Computed values

According to r2SCAN, PtAg3Cu4 [R3m] has an average DOS within approximately ±0.2 eV of the Fermi level of 0.284 states/eV per atom. According to LDA, phosphorus on the arsenic site in ordered In0.5Ga0.5As0.5Sb0.5 [P3m1] (sublattice concentration 1/9) has a substitutional energy of 0.13 eV.